Mg10ZnPb in P-62m, (0001) biaxial strain, ε = +0.75% by DFT-PBEsol → a 5.537 Å, cell length c 10.06 Å, volumetric mass density 3.207 g/cc, ⟨dNN⟩ 3.063 Å, shortest Zn–neighbor distance in the first coordination shell 3.013 Å, longest center-to-vertex distance in the Zn coordination polyhedron 3.197 Å
Bi4O4SeTe in C2/m, +1.5% uniaxial strain along [001] by DFT-PBE → longest center-to-vertex distance in the O coordination polyhedron 2.403 Å, average lateral strain -0.466 %
HgBa2CoO4 in P4/mmm by DFT-PBEsol → calculated energy band gap 0.00 eV
W3S5Te, sheet, +1.5% biaxial strain in its plane by DFT-r2SCAN (remark: doubtful) → electron affinity χ 3.55 eV